DFT results

Mn-Pd-Zn compound MnPd$_3$Zn$_{12}$ (space group P4/mmm, #123), (113) face by PBEsol → surface energy 1.2 J/m²
HfSnO$_4$ (hafnium tin oxide) (space group Cmmm, #65) by r2SCAN → density 8.09 g/cm³, energy above competing phases 28 meV/atom, cohesive energy 6.30 eV/atom
SrCaSi (space group Pnma), temperature: 900, doping: 20 by a constant relaxation time in r²SCAN with spin-orbit coupling → Seebeck coefficient with 10²⁰ electrons per cm³ at 900 K from the bands alone -182 μV/K, Seebeck coefficient with 10²⁰ holes per cm³ at 900 K from the bands alone 336 μV/K
NbRh4Pt4 (space group I4/mmm) by r2SCAN → volume 15 Å³ per atom
ZrNbC$_2$ (zirconium niobium carbide) (space group R$\bar{3}$m, #166) by r2SCAN → logarithmic mean energy of the phonons that couple in r2SCAN 32.3 meV, London penetration depth without defects in r2SCAN 44 nm, coherence length without defects in r2SCAN 88 nm, spread of the superconducting gap over the Fermi surface in r2SCAN 32 %, product of λ and the phonons' mean square energy in r2SCAN 1287 meV²
CaCuSb (calcium copper antimonide) (space group P6$_3$/mmc, #194) by r²SCAN+rVV10 → bulk modulus 60 GPa
LiFeBO$_3$ (space group C2/c, #15) by r²SCAN+U → density 3.19 g/cm³
SbP$_3$O$_9$ (space group Cc, #9) by HSE06 → calculated least direct gap 6.12 eV
Cu2CdSiSe4 (space group Pmn21) by r2SCAN → magnetic moment 0.0 μB per atom
AgGa$_2$Te$_3$I (010) (space group Cm, #8) by r2SCAN → ionization energy 5.1 eV
CrTaO$_4$ (chromium tantalum oxide) (space group I4$_1$md, #109) by r²SCAN+U → volume 11 Å³ per atom
D03 Fe$_3$Ga by PBEsol → calculated band gap 0.0 eV
Ag$_4$As$_2$O$_5$ (space group Pnna, #52) by HSE06 → calculated band gap 3.0 eV
zinc-blende InSb (space group F-43m) by r²SCAN+rVV10 → density 5.67 g/cm³, cohesive energy 2.92 eV/atom; vs measured: density = 5.789 g/cm³ (single crystal, 293 K), cohesive energy = 523 kJ/mol (enthalpy of atomization)
Si2Se (space group Cmcm) by r2SCAN → magnetic moment 0.0 μB per atom
AgAlGeTe$_4$ (101) (space group I$\bar{4}$, #82) by r2SCAN (remark: may be polar) → surface energy 0.4 J/m²
SrRhGe$_2$ (strontium rhodium germanide) (space group Cmcm, #63) by r2SCAN → formation energy -0.7 eV per atom
MgBe$_2$Te$_3$ (magnesium beryllium telluride) (space group Cc, #9), (010) face by r2SCAN → surface energy 0.4 J/m²
Y166 (space group P6/mmm) by r2SCAN → density 7.35 g/cm³, energy above competing phases 4 meV/atom, cohesive energy 3.50 eV/atom, states at Fermi level 0.63 per eV per atom
Mn$_3$P (manganese phosphide) (space group I$\bar{4}$, #82), (101) face by r2SCAN → surface energy 1.5 J/m²
AlTi4N3 (space group P63/mmc) by r2SCAN → formation energy -1.6 eV per atom
Ti3Ni4As4 (space group P-43m) by r2SCAN → density 6.55 g/cm³, energy above competing phases 10 meV/atom, cohesive energy 4.76 eV/atom
Co4GaGe3 (space group R3) by r2SCAN → density 8.87 g/cm³, energy above competing phases 39 meV/atom, cohesive energy 4.26 eV/atom, states at Fermi level 0.19 per eV per atom
Cr5(PO4)4 (space group P-1) by HSE06 → largest atomic moment 3.12 μB, magnetisation 0.00 T, lead of parallel spins over the best other order -14 meV per magnetic atom